First-principles data

GST124 (GeSb<sub>2</sub>Te<sub>4</sub>) (R3m), holes
functional: r2SCAN+SOC
remark: The undoped crystal's own electrons and holes change the coefficient by 10 μV/K or more up to 10¹⁹ per cm³ at 300 K, up to 10²⁰ at 600 K and up to 10²⁰ at 900 K, and the second set's often at heavier doping and lower temperature too. Those values hang on the overlap, and on giving electrons and holes the same relaxation time. r2SCAN can close a real gap. HSE06 gives these bands no gap
900 K Seebeck coefficient when doped to 1e+18 carriers per cubic centimeter: 27 μV/K
900 K Seebeck coefficient when doped to 1e+19 carriers per cubic centimeter: 37 μV/K
900 K Seebeck coefficient when doped to 1e+20 carriers per cubic centimeter: 101 μV/K
900 K Seebeck coefficient when doped to 1e+21 carriers per cubic centimeter: 64 μV/K

Ca<sub>2</sub>GaMoO<sub>6</sub> (P2<sub>1</sub>/c)
functional: r2SCAN+U and HSE06
high-frequency relative permittivity: 4.60
ionic contribution to the dielectric constant: 23.3
RI: 2.15
double refraction: 0.036
normal-incidence reflectivity from ε<sub>∞</sub>: 0.133
electronic polarizability: 14.8 Å³ per formula unit